DFT results

rhombohedral CsBiSSe (R3m); DD-r2SCANH; calculated E_gap 2.03 eV
monoclinic Y3ScPt4Ag4 (Cm); GGA-PBEsol; calculated E_gap 0.00 eV
monoclinic ZrW2SeS5 (Cm); HSE12; calculated E_gap 0.00 eV
orthorhombic NiPd4In (Cmmm), 6 GPa; HISS (remark: doubtful: it relaxed to a cell whose proportions differ from the given one's by over 8%); calculated E_gap 0.00 eV
tetragonal ordered Cs0.25Rb0.25K0.5CaSb (I4mm); TASK; calculated E_gap 2.90 eV
tetragonal ordered Al2Sn0.5Si0.5Te (I-4), +2% equibiaxial strain in (001), other strain components zero; LDA; calculated E_gap 0.93 eV
monoclinic ordered Rb1.5K0.5ZnPb (Pm); GGA-PBEsol; calculated E_gap 0.19 eV
orthorhombic InVO4 (Cmcm), 15 GPa; rev-vdW-DF2; calculated E_gap 2.08 eV